Formula; Case; Theory; Remark; Result
amorphous In-Zn oxide (In:Zn = 2:1); "O atom (bonded to 2 In and 1 Zn; 3.34 Å from the defect) at an O vacancy holding one H (charge +1; as H on metal; the missing O was bonded to 3 In and 1 Zn; nearest metals In at 2.1 Å, In at 2.2 Å, In at 2.5 Å, Zn at 2.7 Å and In at 3.6 Å)"; HSE06 on r²SCAN geometries; "such values missed their lab check; a learned potential made the glass; includes a lasting rearrangement of the glass"; nuclear quadrupole coupling constant C_Q of ¹⁷O 5.17 MHz
a-GaZnO (Ga:Zn = 1:5); O atom (bonded to 4 Zn at 1.95 to 1.99 Å), defect-free, quenched sample 4; r²SCAN; "such values missed their lab check; a learned potential made the glass"; "nuclear quadrupole coupling constant C_Q of ¹⁷O 1.22 MHz; asymmetry parameter η of the electric field gradient tensor 0.83"
amorphous InGaZnO4 (a-InGaZnO4); "O atom (bonded to 2 Ga and 2 Zn; 3.93 Å from the defect) at interstitial H (charge +1; as a hydroxyl; nearest metals In at 2.5 Å, Zn at 2.5 Å, Zn at 2.5 Å, Ga at 2.8 Å and Zn at 3.1 Å)"; r²SCAN; "such values missed their lab check; a learned potential made the glass"; "nuclear quadrupole coupling constant C_Q of ¹⁷O 3.99 MHz; asymmetry parameter η of the electric field gradient tensor 0.38"
a-InGaZnO (In:Ga:Zn = 3:2:1); O atom (bonded to 3 In and 1 Ga at 2.11 to 2.23 Å), defect-free, quenched sample 7; r²SCAN; "such values missed their lab check; a learned potential made the glass"; "nuclear quadrupole coupling constant C_Q of ¹⁷O -3.01 MHz; asymmetry parameter η of the electric field gradient tensor 0.77"
a-GaZnO (Ga:Zn = 2:1); O atom (bonded to 2 Ga and 1 Zn at 1.79 to 2.02 Å), defect-free, quenched sample 5; r²SCAN; "such values missed their lab check; a learned potential made the glass"; "nuclear quadrupole coupling constant C_Q of ¹⁷O 5.50 MHz; asymmetry parameter η of the electric field gradient tensor 0.62"
a-InGaO (In:Ga = 3:1); "O atom (bonded to 2 In and 1 Ga; 3.13 Å from the defect) at interstitial H (charge -1; as H on metal; nearest metals In at 1.7 Å, In at 2.1 Å, In at 2.9 Å, Ga at 3.0 Å and In at 3.6 Å)"; LAK on r²SCAN geometries; "such values missed their lab check; a learned potential made the glass; usually not the lowest form at this charge; includes a lasting rearrangement of the glass"; nuclear quadrupole coupling constant C_Q of ¹⁷O 3.28 MHz
amorphous Ga-Zn oxide (Ga:Zn = 5:1); "O atom (bonded to 2 Ga and 1 Zn; 3.69 Å from the defect) at interstitial H (charge +1; as a hydroxyl; nearest metals Ga at 2.3 Å, Ga at 2.4 Å, Ga at 2.6 Å, Zn at 2.6 Å and Ga at 3.1 Å)"; HSE06 on r²SCAN geometries; "such values missed their lab check; a learned potential made the glass"; nuclear quadrupole coupling constant C_Q of ¹⁷O 5.39 MHz
a-InZnO (In:Zn = 5:1); "O atom (bonded to 4 In; 3.00 Å from the defect) at an O vacancy (charge +2; the missing O was bonded to 4 In; nearest metals In at 2.3 Å, In at 2.7 Å, In at 2.7 Å, In at 2.8 Å and In at 3.4 Å)"; r²SCAN; "such values missed their lab check; a learned potential made the glass"; "nuclear quadrupole coupling constant C_Q of ¹⁷O 1.85 MHz; asymmetry parameter η of the electric field gradient tensor 0.50"
a-InZnO (In:Zn = 1:2); "O atom (bonded to 2 In and 2 Zn; 2.96 Å from the defect) at interstitial H (charge -1; as H on metal; nearest metals Zn at 1.8 Å, In at 2.0 Å, Zn at 2.8 Å, Zn at 3.0 Å and In at 3.0 Å)"; LAK on r²SCAN geometries; "such values missed their lab check; a learned potential made the glass; usually not the lowest form at this charge"; nuclear quadrupole coupling constant C_Q of ¹⁷O 1.47 MHz
amorphous In-Ga oxide (In:Ga = 1:2); O atom (bonded to 4 In at 2.18 to 2.31 Å), defect-free, quenched sample 8; HSE06 on r²SCAN geometries; "such values missed their lab check; a learned potential made the glass"; nuclear quadrupole coupling constant C_Q of ¹⁷O 4.94 MHz
a-InGaZnO (In:Ga:Zn = 2:3:1); "O atom (bonded to 2 Ga and 1 Zn; 3.16 Å from the defect) at an O vacancy (charge +2; the missing O was bonded to 1 In, 2 Ga and 1 Zn; nearest metals Zn at 2.2 Å, Ga at 2.3 Å, Ga at 2.3 Å, In at 2.5 Å and Ga at 3.3 Å)"; r²SCAN; "such values missed their lab check; a learned potential made the glass; includes a lasting rearrangement of the glass"; "nuclear quadrupole coupling constant C_Q of ¹⁷O 5.54 MHz; asymmetry parameter η of the electric field gradient tensor 0.36"
a-InGaO (In:Ga = 2:1); "O atom (bonded to 2 In and 1 Ga; 3.78 Å from the defect) at an O vacancy (charge 0; the missing O was bonded to 3 In; nearest metals In at 1.7 Å, In at 2.0 Å, In at 2.2 Å, In at 3.2 Å and In at 3.3 Å)"; LAK on r²SCAN geometries; "such values missed their lab check; a learned potential made the glass"; nuclear quadrupole coupling constant C_Q of ¹⁷O 4.61 MHz
a-InGaZnO (In:Ga:Zn = 2:1:3); "O atom (bonded to 1 In and 3 Zn; 2.78 Å from the defect) at interstitial H (charge -1; as a hydroxyl; nearest metals Zn at 2.3 Å, Zn at 2.4 Å, Ga at 2.7 Å, Zn at 2.9 Å and Ga at 3.0 Å)"; LAK on r²SCAN geometries; "such values missed their lab check; a learned potential made the glass; it may ionize in a larger cell; metals trap two of the electrons, and in HSE06 such forms are almost never as stable as charge +1"; nuclear quadrupole coupling constant C_Q of ¹⁷O 2.36 MHz
a-GaZnO (Ga:Zn = 1:2); O atom (bonded to 1 Ga and 3 Zn at 1.93 to 2.06 Å), defect-free, quenched sample 4; r²SCAN; "such values missed their lab check; a learned potential made the glass"; "nuclear quadrupole coupling constant C_Q of ¹⁷O -1.94 MHz; asymmetry parameter η of the electric field gradient tensor 0.78"
amorphous Ga-Zn oxide (Ga:Zn = 1:1); "O atom (bonded to 2 Ga and 2 Zn; to 2 Ga and 1 Zn without the defect; 3.46 Å from the defect) at an O vacancy holding one H (charge -1; as H on metal; the missing O was bonded to 2 Ga and 1 Zn; nearest metals Zn at 1.7 Å, Ga at 1.7 Å, Ga at 2.1 Å, Zn at 3.4 Å and Ga at 3.5 Å)"; LAK on r²SCAN geometries; "such values missed their lab check; a learned potential made the glass; metals trap two of the electrons; the sign means little, as η is near 1"; nuclear quadrupole coupling constant C_Q of ¹⁷O -2.46 MHz
amorphous In-Ga-Zn oxide (In:Ga:Zn = 1:2:1); O atom (bonded to 1 In, 1 Ga and 1 Zn at 1.81 to 2.00 Å), defect-free, quenched sample 5; HSE06 on r²SCAN geometries; "such values missed their lab check; a learned potential made the glass"; nuclear quadrupole coupling constant C_Q of ¹⁷O 5.57 MHz